Calculated properties

formula & space group & theory & formation energy [eV/atom] \\
\hline
rhombohedral TaNiSi$_{4}$ & R$\bar{3}$m & MS0 & -0.01 \\
CdBiSbTe & R3m & HSE06 & -0.17 \\
Pt4Pd3Au5 & Cm & PBEsol & -0.03 \\
monoclinic Ca$_{2}$SnGeSe$_{4}$ & P2/m & MS1 & -1.12 \\
rhombohedral NiAu$_{5}$Sn$_{6}$ & R$\bar{3}$ & PBEsol & -0.21 \\
BeZn3SSe3 & P3m1 & SCAN+rVV10 & -0.83 \\
orthorhombic Ca$_{2}$MgZnGa$_{4}$Al$_{2}$ & C222 & PET-MAD-S 1.6 (machine-learned potential) & -0.42 \\
rhombohedral ScHfN$_{2}$ & R$\bar{3}$m & GAM & -1.21 \\